First-principles data

Q: What does GGA-PBEsol give for HfAl2SrO6 (#155) (constrained to the BaAl2HfO6 lattice)?
A: The CBM effective mass is 0.58 m_e.